With HSE06, we obtain for a substitutional Bi impurity at the Ga site in monoclinic Ga2O3 (charge +1, spin 1/2, on the Ga site with 6 O at a mean 2.00 Å, about Cs symmetry, nucleus: Ga with 6 O at 1.91 to 2.12 Å, 3.16 Å from the atom with the most spin, mean of 2 alike) a ⁶⁹Ga nuclear quadrupole coupling eQV_zz/h of 4.60 MHz, an EFG asymmetry (Vxx − Vyy)/Vzz of 0.63, a site spin magnetisation (Voronoi-cell integration) of -0.001 electrons, an integrated s spin density inside the atomic PAW sphere of -0.001 electrons, a p-orbital spin population in the atom's PAW sphere of -0.001 electrons and an atomic d spin population ρd (PAW sphere) of 0.001 electrons. With r²SCAN+rVV10//rev-vdW-DF2, we obtain for HfH(NH2)CpCl adsorbed on Hf/N-terminated HfN(100) (remark: the same calculation in rev-vdW-DF2 missed its lab check) a formation energy relative to Hf(s), CH4(g), HCl(g), NH3(g) and H2(g) of -0.96 eV. With r²SCAN+rVV10, we obtain for a surface Mo atom (bonded to 10 Mo, and to 4 C of the adsorbate; 0.2 Å above the adsorbate-free surface's top heavy atom) beside intact adsorbed CpH on clean (110) surface of molybdenum (0.89 nm⁻² coverage) a smallest bonded Mo–Mo distance of 2.75 Å, a longest Mo–Mo bond length of 3.22 Å, a shortest Mo–C bond length to the adsorbate of 2.24 Å and a maximum Mo–C bond distance to the adsorbate of 2.35 Å. With rev-vdW-DF2, we obtain for a PtSSe/PtS2 van der Waals bilayer midway between AbC AcB and AbC BaC stacking, upper PtSSe layer with Se facing PtS2, S facing vacuum and Pt in between (registry given bottom first, anions in caps, strained to a shared lattice constant a) (remark: not checked against measurements) an electrostatic potential difference (vacuum above minus vacuum below) of -522.1 mV. With r²SCAN ΔSCF, we obtain for an O atom (neighbours Zn at 1.92 Å (which has 4 O), In at 2.05 Å (5 O), In at 2.15 Å (6 O); 3.11 Å from the defect) at an O vacancy holding two H (charge 0; as two H on metals; the missing O was bonded to 2 Ga and 1 Zn; nearest metals Ga at 1.6 Å, Ga at 2.1 Å, Zn at 2.1 Å, Ga at 3.2 Å and In at 3.5 Å) in amorphous 10:1:1 indium-gallium-zinc oxide (remark: not checked against measurements; a learned potential made the glass; includes a lasting rearrangement of the glass) a core-electron binding energy shift ΔCEBE of O 1s from the O mean in the defect-free film of -0.29 eV. With r²SCAN, we obtain for a Zn atom (bonded to 3 O; to 4 O without the defect; 1.80 Å from the defect) at an O vacancy (charge +2; the missing O was bonded to 1 Ga and 2 Zn; nearest metals Zn at 1.8 Å, Zn at 1.8 Å, Ga at 2.9 Å, Zn at 3.1 Å and Zn at 3.5 Å) in amorphous gallium zinc oxide with an atomic Ga:Zn ratio of 1:5 (remark: such values missed their lab check; a learned potential made the glass) an electric quadrupole interaction constant C_Q(⁶⁷Zn) of 48.4 MHz and an electric-field-gradient (EFG) asymmetry η of 0.79. Calculations on an In atom (neighbours O at 2.12, 2.13, 2.18 and 2.32 Å; nearest metal Ga at 2.97 Å; 1.69 Å from the defect) with the most spin in its sphere at an O vacancy with one H 3.1 Å away (charge 0; as H on metal; the missing O was bonded to 1 In, 1 Ga and 1 Zn; the metals nearest to the vacant site are In at 1.7 Å, Zn at 2.2 Å, Zn at 3.2 Å, In at 3.4 Å and Ga at 3.4 Å) in amorphous InGaZnO4 with a low mass density of 4.75 g cm⁻³ with LAK on r²SCAN geometries (remark: not checked against measurements; a learned potential made the glass; the isotropic part lacks core polarization; this form is never the stable one in HSE06) yield an isotropic part of the ¹¹⁵In hyperfine tensor of 5640 MHz, a ¹¹⁵In hyperfine interaction along the principal axis of weakest coupling of 5537 MHz, a ¹¹⁵In hyperfine interaction along the principal axis of second-strongest coupling of 5543 MHz and a ¹¹⁵In HFCC (largest-magnitude principal component) of 5839 MHz. Calculations on the band of the rock of CH3 bonded to N (the 3rd highest in wavenumber of 3 such; 4 modes per cell) at the reacting site after the step O-SiMe3* + ZrCp(NMe2)3 → O-Zr(C5H5)(NMe2)2* + SiMe3(NMe2) (earlier: SiMe3(NMe2) binds at O-H and loses NMe2 as HNMe2) on α-cristobalite SiO2(101) surface with 4.9 single silanol groups per nm² (simulation cell of 1.6 nm²) with rev-vdW-DF2 (remark: not checked against measurements; the product may have lower forms) yield a surface-normal component of the infrared intensity per cell of 14 km/mol. With r²SCAN ΔSCF on r²SCAN+rVV10 geometries, we obtain for an O atom (in C5MoO5; bonded to C; one of 5 alike) of reacted Mo(CO)6 (split into C5MoO5 (on Ge and Si) and CO (on Si)) on adsorbate-free (100) surface of Si0.5Ge0.5 with p(2×2)-ordered tilted dimers (0.82 nm⁻² coverage) (remark: not checked against measurements; one random arrangement of the alloy; other products may be lower) an initial-state part of the O 1s shift (relative to O bonded to C in gaseous hexacarbonylmolybdenum) of -0.07 eV. Calculations on a substitutional Cd impurity at the Si site in C1 N4 Si2 in Aea2 with r²SCAN (remark: this charge state isn't settled) yield a shortest Cd–C bond length, q = +2 of 2.12 Å, a Cd displacement from the ideal lattice site, charge state +2 of 1.12 Å, a shortest Cd–N bond length, q = -1 of 2.12 Å, a Cd displacement from the ideal lattice site, charge state -1 of 0.41 Å, a shortest Cd–N bond length, q = -2 of 2.12 Å and a Cd displacement from the ideal lattice site, charge state -2 of 0.51 Å. Calculations on interstitial O near the interface of amorphous HfO2 on amorphous InGaZnO4 (0.7 Å into the amorphous InGaZnO4 from interface 2, bonded to 1 Hf + 1 In + 1 O at charge +1, bonded to 2 Hf + 1 In at charge -2) with TASK (remark: one site in one model; the defect moves or rebonds away from this site; the same calculation in HSE06 missed its lab check) yield an effective correlation energy U for defect charge q = -1 of -0.43 eV. With ωB97M-V//ωB97X-D3(BJ), we obtain for the gas-phase dissociative electron attachment e⁻ + Y(NMe2)2(OH) → Y(NMe2)2⁻ + OH (remark: not checked against measurements) a thermodynamic energy threshold E_thr at 0 K of 4.68 eV. With transition-state theory on RPBE with PBEsol's prefactor, we obtain for a single Cr adatom on Ru(10-10) (remark: the same calculation in r2SCAN+rVV10 missed its lab check on barriers; the slab's magnetism may be an artefact) a hop frequency per pathway in the easiest direction at 25 °C of 1.2e+10 s⁻¹, a hop frequency per pathway in the easiest direction at 100 °C of 3.9e+10 s⁻¹ and a hop frequency per pathway in the easiest direction at 250 °C of 1.5e+11 s⁻¹. Calculations on the 3C polytype of SiC (F-43m) with indium substituting for 6.25% of the carbon at a dopant density of 3.0×10²¹ cm⁻³ (periodically doped with neutral impurities, r2SCAN cell parameters from before doping, excluding SOC) with r²SCAN (remark: not checked against measurements; the valence band edge is ill-defined) yield a calculated mean energy of the minority-spin In p level in the gap above the valence band edge of 1.41 eV, a calculated lowest energy of the minority-spin In p-like state in the forbidden gap, measured from the valence-band maximum of 0.94 eV, a calculated upper band edge of the in-gap In p level (minority spin) above the VB edge of 1.88 eV, an electron filling of the spin-minority In p-derived gap level of 79 % and a share on In of the minority-spin In p level in the gap of 31 %. With r²SCAN-D4//ωB97X-D3(BJ), we obtain for an intermediate of the gas-phase ligand exchange Sc(Me-amd)Cp2 + AlH3 → ScHCp2 + AlH2(Me-amd) (singlet, with both the old and the new bonds; Me-amd: N,N'-dimethylacetamidinate) (remark: not checked against measurements) an enthalpy at 298 K with respect to the infinitely separated reactants of -157.6 kJ/mol. Calculations on an O atom (bonded to 2 In and 1 Ga; 3.51 Å from the defect) at interstitial H (charge -1; as a hydroxyl; nearest metals Ga at 2.4 Å, In at 2.5 Å, In at 2.7 Å, In at 2.7 Å and In at 2.8 Å) in amorphous indium gallium oxide with an atomic In:Ga ratio of 2:1 with LAK on r²SCAN geometries (remark: such values missed their lab check; a learned potential made the glass; metals trap two of the electrons, and in HSE06 such forms are almost never as stable as charge +1) yield a NQCC C_Q for ¹⁷O of 2.49 MHz. Calculations on the C vacancy at the 30° Shockley partial in C in Fd-3m (Burgers vector 1/6⟨112⟩, line along ⟨110⟩, glide plane (111), core structure: glide set, with its core atoms paired along the line, one defect per 10.1 Å of line) with HSE06 on r²SCAN geometries (remark: the same calculation in r2SCAN missed its lab check in Si) yield a binding energy to the dislocation in charge state -1 (positive = attractive) of 2.18 eV, a binding energy to the dislocation in charge state +1 (positive = attractive) of 2.40 eV, a binding energy to the dislocation in charge state 0 (positive = attractive) of 2.40 eV and a binding energy to the dislocation in charge state -2 (positive = attractive) of 2.90 eV. With RPBE on r²SCAN geometries, we obtain for Zn-for-Ta substitution in amorphous Ru50Ta50 (mean value over the sites sampled) (remark: not checked against measurements; a learned potential made the glass; only 2 sites gave a value; sites were chosen for an easy hop of the host's atom) an energy gained on bringing a Ta vacancy from far away to a neighbouring site of 0.05 eV and an activation barrier for a jump into an adjacent vacant Ta site of 0.23 eV. With PBEsol (partly with r²SCAN force constants) + T-matrix and Boltzmann transport, we obtain for a substitutional Ni impurity at the Hf site in monoclinic HfO2 (defect conc. 1E20/cm3, q = -2, 2 unpaired e⁻, directional avg., excl. free-carrier scattering) (remark: the same calculation in r2SCAN missed its lab check on dopants that give free carriers; the defect's scattering is probably a little low; leaves out scattering by the defect's spin or reorientation; the host's anharmonic force constants fit less well than usual) a phonon thermal conductivity at 200 K of 15.7 W/mK, a phonon thermal conductivity at 400 K of 8.22 W/mK and a phonon thermal conductivity at 600 K of 5.76 W/mK. Calculations on a single F-for-O substitution in an amorphous oxide with cation composition In:Ga:Zn = 1:1:2 (O site, d(Ga–O) = 1.84, 1.88 Å and d(Zn–O) = 1.97 Å in the defect-free cell) with DD-PBE0 (remark: a learned potential made the glass; not checked against measurements; one site in one model; includes a lasting rearrangement of the glass) yield a Fermi level, counted upwards from the conduction band minimum, at which the ion takes two electrons and parts into a neutral O vacancy and a distant ion (charge +1) of 0.19 eV. Calculations on Ta in an interstitial position in Bi1 Sb1 Te3 in P2/m (atomically ordered alloy) with DD-RSH-CAM (remark: a lower state may be missing; a further charge may be stable; this method missed its lab check) yield a minimum stable charge q_min of 0.00 e. Calculations on decomposition of adsorbed Al(C2H5)Cl to adsorbed AlCl and adsorbed C2H5 on Al/Ru-terminated RuAl(110) with harmonic transition-state theory on rev-vdW-DF2 (remark: this method missed its lab check on barriers; an earlier saddle may be higher) yield a log10 of the forward rate constant in s⁻¹ at 200 °C of 10.0, a log10 of the forward rate constant in s⁻¹ at 300 °C of 10.4, a log10 of the forward rate constant in s⁻¹ at 400 °C of 10.7 and a log10 of the reverse reaction rate per site in s⁻¹ at unit coverages and 300 °C of 8.5. Calculations on a wurtzite-phase Al0.67Sc0.33N(0001) layer between two platinum (111) contacts held at the same potential (8 cation planes thick, ordered alloy with zigzag chains of the rarer cation, fcc Pt strained to fit the film, abrupt single-domain model, with 1 N removed and 1 O added for each outermost cation at its top interface, at the top electrode) with PBEsol on r²SCAN+rVV10 geometries (remark: the same calculation in r2SCAN+rVV10 missed its lab check; a band edge is near the Fermi level in r2SCAN+rVV10, so carriers may spill into the film; includes any change in the interface's bonding) yield a change in electron Schottky barrier height on polarization reversal (P away from minus toward the electrode) of 1.74 eV. Calculations on Mo substituting for Cu at the Σ5 (310)[001] symmetric tilt grain boundary in θ-CuAl2 (solute in place of a boundary-plane Cu atom, 1 per 0.91 nm²) with r²SCAN (remark: not checked against measurements; a lower, rearranged form isn't counted; may depend strongly on the coverage) yield a segregation energy relative to a substitutional site in bulk CuAl2 (negative = favorable segregation) of -0.12 eV.